Computed values

According to r2SCAN+rVV10, HfO₂ (polar orthorhombic Pca2₁) doped with Gd on 12.5% of the cation sublattice and charge-balanced by vacancies on 3.12% of O sites (+2% biaxially strained (001) film, disorder represented by a single Hf₂₈Gd₄O₆₂ SQS, concerted polarization flip along the tetragonal pathway) (remark: not checked against measurements; the tetragonal structure is distorted; the reversed state isn't stable) has an activation energy to reach the tetragonal phase of 33.7 meV per formula unit. At the r2SCAN+rVV10 level, ZrO₂ (polar orthorhombic Pca2₁) doped with Ga on 6.25% of the cation sublattice and charge-balanced by vacancies on 1.56% of O sites (-1% biaxially strained (001) film, disorder represented by a single Zr₃₀Ga₂O₆₃ SQS, concerted polarization flip along the tetragonal pathway) (remark: not checked against measurements; the reversed state isn't stable) shows an activation energy to reach the tetragonal phase of 11.2 meV per formula unit. According to HSE06 on r2SCAN+rVV10 geometries, Hf₀.₅Zr₀.₅O₂ (polar orthorhombic Pca2₁) doped with Gd on 12.5% of the cation sublattice and charge-balanced by vacancies on 3.12% of O sites (0% biaxially strained (001) film, disorder represented by a single Hf₁₄Zr₁₄Gd₄O₆₂ SQS, concerted polarization flip along the tetragonal pathway) (remark: not checked against measurements; the tetragonal structure is distorted; the reversed state isn't stable) has an activation energy to reach the tetragonal phase of 26.7 meV per formula unit. According to r2SCAN+rVV10, Hf₀.₂₅Zr₀.₇₅O₂ (polar orthorhombic Pca2₁) doped with Gd on 12.5% of the cation sublattice and charge-balanced by vacancies on 3.12% of O sites (zero stress, single Zr₂₁Hf₇Gd₄O₆₂ SQS, homogeneous polarization switching via the tetragonal phase) (remark: not checked against measurements; the polar phase is strongly distorted; a more distorted form of the stress-free polar phase is lower; the tetragonal structure is distorted; the reversed state isn't stable) has an activation energy to reach the tetragonal phase of 5.0 meV per formula unit. At the HSE06 on r2SCAN+rVV10 geometries level, polar orthorhombic (Pca21) Hf0.5Zr0.5O2 with Ba on 3.12% of the cation sites and compensating vacancies on 1.56% of the O sites ((111) film at -3% biaxial strain, one quasi-random Zr16Hf15BaO63 cell, uniform polarization reversal through the tetragonal structure) (remark: not checked against measurements; the tetragonal structure is distorted; the reversed state isn't stable) shows an activation energy to reach the tetragonal phase of 11.2 meV per formula unit.